Computed values

| Crystal | Space group | System | Functional | Remark | Result |
|---|---|---|---|---|---|
| LaYAuZn | F-43m | - | PBEsol | - | density of states within about 0.4 eV of the Fermi level 0.940 states/eV per atom |
| Ti3Mo2Cu | P4/mmm, #123 | neutral copper-on-molybdenum antisite defect, 24-atom cell | r2SCAN | - | density of states within about 0.4 eV of the Fermi level 1.019 states/eV per atom |
| Sc6ZnSb2 | P-62m, #189 | scandium-site hafnium (12-fold site), 16.7% Hf | revTPSS | - | density of states within about 0.4 eV of the Fermi level 1.201 states/eV per atom |
| SrPt4Ge12 | Im-3 | Au substituting for Pt, 12.5% Au | optB88-vdW | - | density of states within about 0.4 eV of the Fermi level 0.508 states/eV per atom |
| Ta4CN | C2/m, #12 | neutral vacant tantalum site (next to 2 C and 1 N), 36-atom cell | HSE06 | - | density of states within about 0.4 eV of the Fermi level 0.281 states/eV per atom |
| MnFe7 | I4/mmm, #139 | manganese-site chromium, 1 in 4 | r2SCAN | doubtful | density of states within about 0.4 eV of the Fermi level 0.540 states/eV per atom; spin polarisation near the Fermi level -9.99 %; net spin moment of the cell 65.02 μB; largest spin moment on one atom 2.862 μB |
| Zr4AlC3 | P6_3/mmc, #194 | neutral zirconium interstitial, 48-atom cell | LDA | - | density of states within about 0.4 eV of the Fermi level 0.258 states/eV per atom |
| Pt9CuSn2 | P4/mmm, #123 | platinum-site palladium (site 4 of 4), 1 in 18 | PBEsol | - | density of states within about 0.4 eV of the Fermi level 0.758 states/eV per atom |
| La2Pt3Zn2 | P21/m | neutral La interstitial, 28-atom cell | HSE06 | - | density of states within about 0.4 eV of the Fermi level 0.428 states/eV per atom |
| V2Co2Zn | P4/mbm, #127 | neutral vacant zinc site, 30-atom cell | HSE06 | - | density of states within about 0.4 eV of the Fermi level 0.450 states/eV per atom |
| Hf2MoPtSi2 | Pmc21 | Ge substituting for Si (site 1 of 2), 1 in 8 | HSE06 | - | density of states within about 0.4 eV of the Fermi level 0.417 states/eV per atom |
| Pd5AuAl6 | P2/m | - | OFR2 | - | density of states within about 0.4 eV of the Fermi level 0.291 states/eV per atom |
| Cu2GeTe3 | Cm | Zn substituting for Ge, 1 in 5 | SOGGA | - | density of states within about 0.4 eV of the Fermi level 0.302 states/eV per atom |
| PtPdCu6 | P4/mmm, #123 | palladium-site nickel, 1 in 4 | PBEsol | - | density of states within about 0.4 eV of the Fermi level 0.498 states/eV per atom |
| TaMoN | P4/nmm, #129 | nitrogen-site arsenic, 25% As | r²SCAN+SOC | - | density of states within about 0.4 eV of the Fermi level 0.390 states/eV per atom |
| Sr5Au2Ga | Fmmm, #69 | neutral vacant strontium site (4-fold site), 32-atom cell | HISS | - | density of states within about 0.4 eV of the Fermi level 0.569 states/eV per atom |
| Ta2NbNi3Al6 | Cm, #8 | neutral nickel-on-aluminum antisite defect (site 1 of 6), 36-atom cell | PBEsol | - | density of states within about 0.4 eV of the Fermi level 0.674 states/eV per atom |
| Y3InO | P6_3/mmc, #194 | - | TM | - | density of states within about 0.4 eV of the Fermi level 0.833 states/eV per atom |
| CaZrIr2 | P4/mmm | - | r2SCAN | - | density of states within about 0.4 eV of the Fermi level 0.342 states/eV per atom |
| Hf3Ag | Pm-3n, #223 | - | r2SCAN | - | density of states within about 0.4 eV of the Fermi level 1.004 states/eV per atom |
| Mg2Pd5Ag5 | C2/m, #12 | - | r2SCAN | - | density of states within about 0.4 eV of the Fermi level 0.315 states/eV per atom |
| Cu2Bi5O12 | C2/m, #12 | neutral vacant oxygen site (next to 2 Bi and 2 Cu), 38-atom cell | PBEsol | - | density of states within about 0.4 eV of the Fermi level 0.422 states/eV per atom; spin polarisation near the Fermi level -4.68 %; net spin moment of the cell 3.908 μB; largest spin moment on one atom 0.800 μB |
| Mo3Rh | Pm-3n, #223 | - | SCAN | - | density of states within about 0.4 eV of the Fermi level 1.131 states/eV per atom |
| Ta2Si | I4/mcm | - | HISS | - | density of states within about 0.4 eV of the Fermi level 0.400 states/eV per atom |